First-principles data

[hybrid DFT (HSE06)] monoclinic SnPb6S3Te4 (Cm): theoretical energy band gap = 0.50 eV
[DFT-PBEsol] monoclinic ordered LiAl0.5Ga0.5I4 (C2), +1.5% uniaxial deformation along [001], cell otherwise fixed: theoretical energy band gap = 2.68 eV
[DFT-PBEsol] triclinic La2YTl3S3TeSe2 (P1): theoretical energy band gap = 1.34 eV
[MS-B86bl] rhombohedral Ge6SiC (R3m), uniaxial strain ∥ [0001]: -0.5%: theoretical energy band gap = 0.00 eV